DFT results

compound & system & theory & remark & photon energy at which the O K-edge absorption cross section first reaches 0.25 Mb [eV] & center of gravity of the O K-edge absorption from 528 to 548 eV [eV] & X-ray absorption peak energy E$_{p}$ (O K edge, 1st of 2 peaks) [eV] & O K-edge absorption peak energy (2nd of 2 peaks) [eV] \\
\hline
amorphous InGaZnO4 of low density (5.53 g/cm³) & O atom (neighbours Ga at 1.84 Å (which has 4 O), Zn at 1.89 Å (4 O), Zn at 1.96 Å (4 O)), defect-free, quenched sample 1, 1 eV broadening, energy scale calibrated to ZnO's measured peak & r²SCAN with a full core hole & such values missed their lab check; a learned potential made the glass & 532.35 & 538.86 & 534.2 & 537.4 \\